Simulation summary

YScF6 (Fm-3m, #225) by r2SCAN+D3(BJ)-ATM → static dielectric constant 6.5